Computed values

bare W(110), one impact of a neutral 25 eV Ar atom, incident along the normal, on a line that passes 0.87 Å from W at the top and 0.84 Å from W 2.1 Å below the top, slab at 0 K, at the moment of the greatest force on the projectile by PBEsol on r²SCAN geometries (remark: not checked against measurements; one trajectory, not a mean) → potential energy (relative to the slab at rest and the projectile far away) 15.63 eV
bare Pt(111), one impact of a neutral 6.8 eV Xe atom, incident at 45° from the normal, on a line that passes 1.37 Å from Pt at the top and 0.74 Å from Pt at the top, slab at 0 K, at the moment of the greatest force on the projectile by r²SCAN+rVV10 on r²SCAN geometries (remark: not checked against measurements; one trajectory, not a mean) → potential energy (relative to the slab at rest and the projectile far away) 2.32 eV
Si(100)-(2×1), with one Cl on each dimer atom, one impact of a neutral 25 eV Ar atom, incident along the normal, aimed at a point 0.1 Å from the middle of the widest gap between the top atoms, on a line that passes 1.90 Å from Si 1.2 Å below the top and 0.15 Å from Si 2.5 Å below the top, slab at 0 K, at the moment of the greatest force on the projectile by r²SCAN+rVV10 on r²SCAN geometries (remark: not checked against measurements; one trajectory, not a mean) → potential energy (relative to the slab at rest and the projectile far away) 13.62 eV
graphite (0001) substrate, one impact of a neutral 42 eV Ar atom, incident along the normal, on a line that passes 0.70 Å from C at the top and 0.72 Å from C at the top, slab at 0 K, at the moment of the greatest force on the projectile by PBEsol on r²SCAN geometries (remark: not checked against measurements; one trajectory, not a mean) → potential energy (relative to the slab at rest and the projectile far away) 18.61 eV
chlorinated monoclinic HfO2(-111), with 2.3 terminal Cl and 6.9 bridging Cl per nm², one impact of a neutral 25 eV Ar atom, incident along the normal, on a line that passes 0.48 Å from Cl 1.1 Å above the top and 1.72 Å from Hf 0.6 Å below the top, slab at 0 K, at the moment of the greatest force on the projectile by PBEsol on r²SCAN geometries (remark: not checked against measurements; one trajectory, not a mean) → potential energy (relative to the slab at rest and the projectile far away) 10.84 eV